First-principles data

monoclinic Al4Ge3O12 [P2/m] by a search for surface states (r2SCAN) (remark: may differ on a face or cut of like energy) => computed extent of unoccupied surface states into the band gap 0.43 eV, computed energy by which filled surface states extend into the bandgap 0.31 eV, computed energy range of the band gap covered by surface states 0.74 eV